Task: estimate the HSE06 on r²SCAN geometries result for a Ga atom (bonded to 4 O; 3.49 Å from the defect) at an O vacancy holding one H (charge -1; as H on metal; the missing O was bonded to 1 In and 2 Ga; nearest metals Ga at 1.5 Å, Ga at 1.7 Å, In at 2.7 Å, Zn at 3.1 Å and In at 3.5 Å) in amorphous In-Ga-Zn oxide (In:Ga:Zn = 1:3:2) (remark: such values missed their lab check; a learned potential made the glass; metals trap two of the electrons, and in HSE06 such forms are almost never as stable as charge +1).
Answer: ⁷¹Ga C_Q -14.7 MHz

Task: estimate the r²SCAN+rVV10//rev-vdW-DF2 result for an adlayer of CO on Al/Co-terminated CoAl(110) (0.91 nm² cell) (remark: not checked against measurements; at best metastable in rev-vdW-DF2; a forced packing, past saturation; lies above a mixture of thinner and denser layers in rev-vdW-DF2; the slab's lower magnetic state isn't used).
Answer: E_ads per adsorbate at 14.3 nm⁻² (average, negative = bound) -1.30 eV